Simulation summary

| compound | system | theory | remark | result |
|---|---|---|---|---|
| clean InN(0001) with a 2×2 In-adatom reconstruction | reaction N2H4(g) → N2H3* + H* (dissociative adsorption; N2H3 goes to the In rest atom and H to the In adatom) at an adatom and the nearest rest atom (bare In and bare In), 1.30 nm² simulation cell | RPBE//r2SCAN+rVV10 | not checked against measurements; its electronic state is in doubt | reaction energy (from the separated reactants to the product) -0.35 eV |
| the reaction SiF4* → SiF3* + F* on Si-terminated NbSi2(10-12) precovered with 5.2 Cl per nm² | 1.53 nm² cell | rev-vdW-DF2 | not checked against measurements | reaction energy (each species adsorbed separately) -0.26 eV |
| Ti(CH3)Cl* dissociation into TiCl* and CH3* on the Si/Ti-terminated Ti5Si3(0001) surface | - | optB88-vdW//rev-vdW-DF2 | this method puts whole depositions too far uphill; the program warned about an electronic state | reaction energy (each species adsorbed separately) -0.55 eV |
| Si36O75H6 model of amorphous SiO2 with a 1:6 OH-to-Si ratio | reaction Si-O + CH3OH → Si-OCH3 + H-O of one molecule with one Si-O bond, local geometry of one site selected for a low transition state: Si–O 1.63 Å, Si–O–Si 138°, 4 O nearest neighbours at the attacked Si, 2 Si at the leaving O | rev-vdW-DF2 on r2SCAN+rVV10 geometries | the same calculation in r2SCAN+rVV10 missed its lab check on reaction energies; the glass is a bond-switching model | reaction energy (from the free gas and the empty glass, negative if favourable) -0.19 eV |
| elementary step CH3CH2I(ad) → CH2CH2I(ad) + H(ad) on acac-modified Ru(0001) (ligand density 2.5 nm⁻²) | 1.59 nm² cell, acac: acetylacetonate | RPBE//rev-vdW-DF2 | not checked against measurements; an adsorbed state may be short-lived | reaction energy (each species adsorbed separately) -0.16 eV |
| *SiCl2F2 → *SiCl2F + *F on the Co/Si-terminated CoSi2(110) facet | - | optB88-vdW//rev-vdW-DF2 | not checked against measurements | reaction energy (each species adsorbed separately) -0.48 eV |
| reaction Ir(cod)(Cp)* → Ir(cod)* + (Cp)* on Ir(211) | cod: 1,5-cyclooctadiene | optB88-vdW//rev-vdW-DF2 | this method puts whole depositions too far uphill; an adsorbate's ring lies on the surface, and has nearly left its metal | reaction energy (each species adsorbed separately) -1.79 eV |
| reaction SiHN(C(CH3)(NCH3))(CH3)* → SiN(C(CH3)(NCH3))(CH3)* + H* on Ni/Si-terminated NiSi(010) (axes b < a < c) | - | optB88-vdW//rev-vdW-DF2 | not checked against measurements | reaction energy (each species adsorbed separately) -0.16 eV |
| *CH2NC → *CHNC + *H on the Al/Ru-terminated RuAl(110) facet | - | RPBE//rev-vdW-DF2 | not checked against measurements | reaction energy (each species adsorbed separately) 0.07 eV |
| hydroxylated monoclinic ZrO2(-111), with 4.5 bridging OH per nm² | reaction O-Zr(NMe2)3* + OH → O-Zr(NMe2)2(OH)* + NMe2 (ligand's substitution by a radical; following O-H* + Zr(NMe2)4 → O-Zr(NMe2)3* + HNMe2; the grafted Zr is bonded to two O of the surface), 1.33 nm² cell | ωB97M-V//r2SCAN+rVV10 | not checked against measurements | reaction energy (from the separated reactants to the separated products) -1.80 eV |
| TeO2 with an amorphous structure | reaction Te-O + H2O → Te-OH + H-O of one molecule with one Te-O bond, a single typical 2.13 Å bond between the attacked Te (bound to 4 O) and the leaving O (bound to 2 Te, bond angle 132°) | rev-vdW-DF2 on r2SCAN+rVV10 geometries | the same calculation in r2SCAN+rVV10 missed its lab check on reaction energies; a learned potential made the glass; other bonds change too | reaction energy (from the free gas and the empty glass, negative if favourable) 0.05 eV |
| bare (10-10) surface of AlN | etch step (*F)(*NH)AlF2 → the surface without it + AlF3(g) (AlF3 leaving; once the site has reacted with 3 HF), lateral cell size: 0.93 nm² | RPBE//r2SCAN+rVV10 | not checked against measurements; it's only for a move to another site; the initial surface has a lower form | reaction energy (to the adsorbed products, before desorption) -1.19 eV |